When HfPd$_{2}$ in I4/mmm is calculated with DFT (PBEsol), the bulk modulus B is 181 GPa.
When COTe in R3m is calculated with r²SCAN+D3(BJ), the bulk modulus B is 6 GPa.
We ran SevenNet-0 (machine-learned potential) on Co$_{5}$CuAl$_{6}$ in Cmmm and found that its bulk modulus B is 170 GPa.
When Ta4Mo3 in C2/m is calculated with EAM (force field), the bulk modulus B is 216 GPa.
We ran DFT (LDA) on CuBr2 in Pa-3 (remark: doubtful) and found that its bulk modulus B is 72 GPa.
When BeSiSb2 in Aem2 is calculated with SevenNet-l3i5 (machine-learned potential), the bulk modulus B is 70 GPa.
We ran DFT (PBEsol) on LiAgAlInS$_{4}$ in I$\bar{4}$ and found that its bulk modulus B is 53 GPa.
We ran MACE-MPA-0 (machine-learned potential) on MnFe8Pt3Pd4 in P4mm and found that its bulk modulus B is 176 GPa.
When Hf3Ga2 in P4/mbm is calculated with DFT (PBEsol), the bulk modulus B is 131 GPa.
When Co4PtNiAl2 in Cmmm is calculated with EAM (force field), the bulk modulus B is 143 GPa.
When ordered LiVSe$_{0.5}$Te$_{1.5}$ in P3m1 (at 4 GPa) is calculated with DFT (r2SCAN), the bulk modulus B is 72 GPa.
When Mg$_{2}$Zr$_{2}$Sc in I4/mmm is calculated with SevenNet-0 (machine-learned potential) (remark: doubtful: it relaxed to a cell whose proportions differ from the given one's by over 8%), the bulk modulus B is 67 GPa.
When LaNiGa$_{5}$ in P4/mmm is calculated with DFT (PBEsol), the bulk modulus B is 85 GPa.
When MgNa$_{2}$SnSe$_{4}$ in I$\bar{4}$ is calculated with DFT (r2SCAN), the bulk modulus B is 24 GPa.
When KAuCdSe$_{2}$ in P2/c is calculated with DFT (PBEsol), the bulk modulus B is 21 GPa.
We ran DFT (PBEsol) on ZrPtO$_{4}$ in I4$_{1}$md and found that its bulk modulus B is 229 GPa.